alpha-ZnAl2S4, vacant Zn site / r2SCAN with HSE06 band edges / transition level above valence band (+2/-1): 0.98 eV / transition level below conduction band (+2/-1): 2.45 eV / transition level above valence band (-1/-2): 1.06 eV / transition level below conduction band (-1/-2): 2.37 eV
ordered ZnSe0.5S0.5 (No. 115), N substituting for Se / DFT-HSE06 / transition level above valence band (0/-1): 0.10 eV / transition level below conduction band (0/-1): 2.66 eV
Sc2Te3 (No. 70), Mg substituting for Sc, 16g site at (0.12, 0.12, 0.37) / r2SCAN+rVV10 with HSE06 band edges / transition level above valence band (0/-1): 0.01 eV / transition level below conduction band (0/-1): 0.59 eV
orthorhombic BaF2 (Pnma), S on F's site, site 4c at 0.47 0.25 0.83 / r2SCAN with HSE06 band edges (remark: further charges may be stable) / transition level above valence band (+3/+2): 2.41 eV / transition level below conduction band (+3/+2): 6.71 eV / transition level above valence band (+2/+1): 2.59 eV / transition level below conduction band (+2/+1): 6.53 eV / transition level above valence band (+1/0): 3.12 eV / transition level below conduction band (+1/0): 5.99 eV
K4BeP2 (R-3m), Eu on K's site, site 6c at 0 0 0.21 / r2SCAN+rVV10 with HSE06 band edges (remark: further charges may be stable) / transition level above valence band (+2/+1): 0.11 eV / transition level below conduction band (+2/+1): 1.78 eV
o-HfO2 (No. 29), Ta-Y pair (Ta_Hf–Y_Hf) / PBE0 / transition level above valence band (+1/0): 0.82 eV / transition level above valence band (0/-1): 5.20 eV
Zn2SnSe4 (No. 82), Sm substituting for Zn, site at 0 0 0, multiplicity 2, Wyckoff letter a / DFT-HSE06 (remark: 4f levels left out) / transition level above valence band (+1/0): 1.75 eV / transition level below conduction band (+1/0): 0.02 eV
CaGa2S4 (Fddd), S on Ga's site, site 32h at 0.12 0.26 0.75 / r2SCAN with HSE06 band edges / transition level above valence band (-2/-3): 2.56 eV / transition level below conduction band (-2/-3): 1.39 eV
KAsF6 (No. 166), Sr substituting for K / DFT-HSE06 / transition level above valence band (+1/-1): 6.17 eV / transition level below conduction band (+1/-1): 1.79 eV
Bi6MgO8(SO4)2 (No. 5), Sn substituting for Bi, 4c site (0.15, 0.51, 0.65) / DFT-HSE06 / transition level above valence band (+1/0): 1.44 eV / transition level below conduction band (+1/0): 2.86 eV / transition level above valence band (0/-1): 2.01 eV / transition level below conduction band (0/-1): 2.29 eV
AuAsOS (No. 4), S on the As site, site at 0.03 0.75 0.59, multiplicity 2, Wyckoff letter a / r2SCAN with HSE06 band edges / transition level above valence band (+1/0): 1.43 eV / transition level below conduction band (+1/0): 1.44 eV / transition level above valence band (0/-1): 1.81 eV / transition level below conduction band (0/-1): 1.06 eV
Sr2ZnS3 (Pnma), interstitial S / DFT-HSE06 (remark: further charges may be stable) / transition level above valence band (+2/0): 0.32 eV / transition level below conduction band (+2/0): 3.06 eV / transition level above valence band (0/-2): 2.88 eV / transition level below conduction band (0/-2): 0.50 eV
Ba2InNbO6 (Fm-3m), interstitial H / r2SCAN with HSE06 band edges / transition level above valence band (+1/-1): 3.99 eV / transition level below conduction band (+1/-1): 1.13 eV
KS2O3 (No. 9), F substituting for O, site at 0.12 0.06 0.44, multiplicity 4, Wyckoff letter a / r2SCAN with HSE06 band edges / transition level above valence band (+1/0): 1.97 eV / transition level below conduction band (+1/0): 3.14 eV / transition level above valence band (0/-1): 2.58 eV / transition level below conduction band (0/-1): 2.54 eV
WOF4 (I4), V on W's site / r2SCAN+rVV10 with HSE06 band edges / transition level above valence band (+1/0): 1.42 eV / transition level below conduction band (+1/0): 4.86 eV / transition level above valence band (0/-1): 2.48 eV / transition level below conduction band (0/-1): 3.80 eV
CdZn4Te4Se (No. 44), Al substituting for Zn, Wyck. 4d, x/a = 0, y/b = 0.4, z/c = 0.03 / DD-RSH-CAM / transition level above valence band (+1/0): 2.47 eV / transition level below conduction band (+1/0): 0.02 eV